Si on C's site next to interstitial C in 4H-SiC in P63mc was studied in r2SCAN, where its metastable (+1/0) charge transition level above the VBM equals 1.50 eV.
Within HSE06, As on Si's site next to B on Si's site in α-quartz SiO2 in P3221 is found to have a metastable (0/−1) charge transition level above the VBM of 5.47 eV and a metastable (0/−1) charge transition level below the CBM of 2.31 eV.
The Y_Al–Li_Al complex in aluminium nitride (AlN) was studied in r2SCAN, where its metastable (0/−1) charge transition level above the VBM equals 0.67 eV.
The H_i–Va_O complex in wurtzite beryllium monoxide was studied in r2SCAN, where its metastable (0/−1) charge transition level above the VBM equals 6.08 eV, its metastable (−1/−2) charge transition level above the VBM equals 7.82 eV and its metastable (−2/−3) charge transition level above the VBM equals 7.49 eV.
Within r2SCAN, the Sc_Hf–Ba_Hf complex in monoclinic hafnium(IV) oxide is found to have a metastable (−2/−3) charge transition level above the VBM of 1.42 eV.
O vacancy in wurtzite ZnO in P63mc was studied in HSE06, where its metastable (+2/+1) charge transition level above the VBM equals 1.90 eV, its metastable (+2/+1) charge transition level below the CBM equals 0.63 eV, its metastable (+1/0) charge transition level above the VBM equals 1.36 eV and its metastable (+1/0) charge transition level below the CBM equals 1.17 eV.
The O_i–Si_Hf complex in ordered Hf0.5Zr0.5O2 in Pc (alloy with ordered site occupancy) was studied in HSE06 (remark: some electrons of Si_Hf–O_i(-4) may be the host's own; Si_Hf–O_i(-4) may not be converged), where its metastable (−3/−4) charge transition level above the VBM equals 4.94 eV and its metastable (−3/−4) charge transition level below the CBM equals 0.64 eV.
Within r2SCAN, Sn on Si's site in beta-Si3N4 in P63/m is found to have a metastable (0/−1) charge transition level above the VBM of 4.46 eV and a metastable (−1/−2) charge transition level above the VBM of 2.65 eV.